Compound & Symmetry & System & Method & Remark & Result \\
\hline
MgY2O4 & No. 74 & neutral Y-on-Mg antisite defect, periodic cell with 28 atoms & DFT (r2SCAN) & - & mean outward displacement of first-shell atoms from the defect site 0.077 Å; maximum host-atom displacement 0.150 Å \\
Zn3S2Se & No. 6 & neutral vacancy on the Zn sublattice (site 6 of 6), periodic cell with 24 atoms & DFT (r2SCAN) & - & mean outward displacement of first-shell atoms from the defect site -0.045 Å; maximum host-atom displacement 0.159 Å \\
Pt2NiCuAl2 & No. 160 & neutral vacancy on the Al sublattice (site 1 of 2), periodic cell with 24 atoms & DFT (r2SCAN) & - & mean outward displacement of first-shell atoms from the defect site -0.065 Å; maximum host-atom displacement 0.325 Å \\
Hf5Zn3 & No. 123 & neutral vacancy on the Hf sublattice (14-fold site), periodic cell with 32 atoms & DFT (r2SCAN) & doubtful: the result may have an error that comes from the set-up or the analysis & mean outward displacement of first-shell atoms from the defect site -0.156 Å \\
W2Ir3Zn & No. 123 & neutral vacancy on the Ir sublattice (next to 4 Ir, 4 W and 4 Zn), periodic cell with 24 atoms & DFT (r2SCAN) & - & mean outward displacement of first-shell atoms from the defect site -0.019 Å; maximum host-atom displacement 0.070 Å \\
Fe6CoPtNi4 & No. 8 & neutral Ni-on-Fe antisite defect (site 2 of 6), periodic cell with 36 atoms & DFT (r2SCAN) & - & mean outward displacement of first-shell atoms from the defect site -0.032 Å; maximum host-atom displacement 0.067 Å \\
Ca3Ni4Si4 & No. 217 & neutral vacancy on the Ca sublattice, periodic cell with 33 atoms & DFT (r2SCAN) & - & mean outward displacement of first-shell atoms from the defect site -0.095 Å; maximum host-atom displacement 0.177 Å \\
Hf5Ru4Zn & No. 123 & neutral vacancy on the Hf sublattice (site 1 of 3), periodic cell with 40 atoms & DFT (r2SCAN) & - & mean outward displacement of first-shell atoms from the defect site 0.030 Å; maximum host-atom displacement 0.188 Å \\
InGa5Sb6 & No. 1 & neutral Ga-on-Sb antisite defect (site 3 of 6), periodic cell with 24 atoms & DFT (PBEsol) & - & mean outward displacement of first-shell atoms from the defect site -0.156 Å; maximum host-atom displacement 0.227 Å \\
ScInGa2N4 & No. 12 & neutral vacancy on the Ga sublattice, periodic cell with 32 atoms & DFT (r2SCAN) & - & mean outward displacement of first-shell atoms from the defect site 0.172 Å; maximum host-atom displacement 0.224 Å \\
Ti2Rh9Cu & P4/mmm & neutral Rh vacancy (site 1 of 4), 48-atom cell & DFT (r2SCAN) & - & mean outward displacement of first-shell atoms from the defect site -0.024 Å; maximum host-atom displacement 0.033 Å \\
Pd3Sb2S2 & I213 & neutral Sb vacancy, 28-atom cell & DFT (r2SCAN) & - & mean outward displacement of first-shell atoms from the defect site 0.282 Å; maximum host-atom displacement 0.528 Å \\